* RbO₈ (P4/mmm), neutral native oxygen interstitial, 36-atom cell, O-rich: rVV10 (remark: doubtful: a missing or small moment may come from starting with too little spin, or none) formation energy 2.07 eV
* VInSbF₆ (P3), neutral fluorine monovacancy (2-fold site), 27-atom cell, from the pure elements: rVV10 formation energy 3.83 eV
* Pb₅S₂Se₃ (Immm), neutral lead monovacancy (next to 2 S and 4 Se), 30-atom cell, from the pure elements: mBEEF (remark: doubtful: it includes the strain energy of another functional's geometry) formation energy 2.12 eV
* K₆Fe₂O₅ (Cm), neutral potassium monovacancy (4-fold site), 26-atom cell, from the pure elements: TPSS (remark: doubtful: it includes the strain energy of another functional's geometry) formation energy -1.58 eV
* CaRhSiN (P4/nmm), neutral silicon monovacancy, 32-atom cell, from the pure elements: optPBE-vdW (remark: doubtful: it includes the strain energy of another functional's geometry) formation energy 4.89 eV
* Ca₃Cu₈Ga₃ (P1̄), neutral copper on the gallium site (4-fold site), 28-atom cell, from the pure elements: SCAN+rVV10 (remark: doubtful: it includes the strain energy of another functional's geometry) formation energy 0.87 eV
* BaMg₄Ge₃ (P4/mmm), neutral germanium monovacancy (5-fold site), 32-atom cell, from the pure elements: optB86b-vdW (remark: doubtful: it includes the strain energy of another functional's geometry) formation energy 1.92 eV
* TlCoCl₃ (P6₃/mmc), neutral thallium on the cobalt site, 30-atom cell, from the pure elements: PBEsol formation energy 0.50 eV
* Ca₂Pt₄NiGe₃ (P4̄m2), neutral germanium on the platinum site (site 3 of 3), 30-atom cell, from the pure elements: PET-OMAD-S (machine-learned potential) formation energy 0.67 eV
* Zr₅Ti₅Ge₆ (Amm2), neutral titanium monovacancy (5-fold site), 32-atom cell, from the pure elements: HSE06 (remark: doubtful: it includes the strain energy of another functional's geometry) formation energy 3.09 eV
* ScMnFe₂C (P4/mmm), neutral scandium on the manganese site, 40-atom cell, from the pure elements: PBEsol formation energy 0.94 eV
* Zr₈Bi (I4/mmm), neutral zirconium monovacancy (next to 1 Bi and 11 Zr), 27-atom cell, Zr-rich: r2SCAN formation energy 2.32 eV
* Pd₇Cu₃ (C2/m), neutral palladium monovacancy (site 2 of 4), 30-atom cell, Pd-rich: PBEsol formation energy 1.49 eV
* TiTaSi (P31m), neutral titanium on the tantalum site, 27-atom cell, from the pure elements: r2SCAN+SOC (remark: doubtful: it includes the strain energy of another functional's geometry) formation energy -0.39 eV
* Pt₂Pd₅ (C2/m), neutral palladium monovacancy (next to 6 Pd and 6 Pt), 28-atom cell, Pd-rich: PBEsol formation energy 1.34 eV
* AlB3P4 (R3m), neutral B vacancy (site 1 of 3), 32-atom cell, from the pure elements: PET-OMAD-S+D3(BJ) (machine-learned potential) formation energy 3.03 eV
* HfPt4Se9Te (P3m1), neutral Pt vacancy (site 4 of 4), 45-atom cell, from the pure elements: rVV10 formation energy 2.99 eV
* Al₈P₇As (Amm2), neutral aluminum monovacancy (site 5 of 6), 32-atom cell, from the pure elements: HSE06 (remark: doubtful: it includes the strain energy of another functional's geometry) formation energy 4.77 eV
* La₄GePTe₂ (P2/m), neutral lanthanum monovacancy (next to 1 Ge, 2 P and 3 Te), 32-atom cell, from the pure elements: r2SCAN formation energy 3.96 eV
* SnSi₃C₂Ge₂ (Pm), neutral silicon monovacancy (site 6 of 6), 32-atom cell, from the pure elements: r2SCAN formation energy 2.62 eV
* LaPt₄Zn₆ (P6̄m2), neutral zinc monovacancy (12-fold site), 33-atom cell, from the pure elements: MACE-MPA-0 (machine-learned potential) formation energy 1.48 eV
* Nb₃WS₈ (Cm), neutral sulfur monovacancy (site 7 of 8), 36-atom cell, from the pure elements: PET-OMAD-S (machine-learned potential) (remark: doubtful: it includes the strain energy of another functional's geometry) formation energy 2.77 eV
* Hg₂Zn₃Se₅ (Cm), neutral zinc on the mercury site (site 2 of 2), 30-atom cell, from the pure elements: r2SCAN+rVV10 formation energy -1.34 eV
* Hf3TiS5Se3, neutral Hf vacancy (site 2 of 3) in a sheet, 36-atom cell, from the pure elements: HSE06 (remark: doubtful: it includes the strain energy of another functional's geometry) formation energy 7.84 eV
* Ti4TaV3C4 (R3m), neutral C vacancy (next to 3 Ti and 3 V), 24-atom cell, from the pure elements: PET-MAD-S 1.6 (machine-learned potential) formation energy 2.90 eV
* Li2In2SiS6 (Cc), neutral In-on-Li antisite (site 2 of 2), 44-atom cell, from the pure elements: optB88-vdW (remark: doubtful: it includes the strain energy of another functional's geometry) formation energy 2.51 eV
* YTaCo₄B₄ (P4/mmm), neutral boron monovacancy (5-fold site), 40-atom cell, from the pure elements: PBEsol formation energy 3.27 eV
* InGa₃N₂As₂ (Pm), neutral native arsenic interstitial, 32-atom cell, from the pure elements: PBEsol formation energy 1.41 eV
* ScAlN₂ (Pm), neutral aluminum monovacancy (site 1 of 4), 32-atom cell, from the pure elements: r2SCAN+rVV10 (remark: doubtful: it includes the strain energy of another functional's geometry) formation energy 9.10 eV
* Rh₂Ga₂Ge (P3̄m1), neutral germanium monovacancy, 30-atom cell, from the pure elements: PBEsol formation energy 2.15 eV
* Ca₂Zn₆Si₃ (P31m), neutral calcium monovacancy, 33-atom cell, from the pure elements: PBEsol formation energy 3.04 eV
* YFeSi (P4/nmm), neutral Y vacancy, 24-atom cell, from the pure elements: LDA (remark: doubtful: it includes the strain energy of another functional's geometry) formation energy 3.76 eV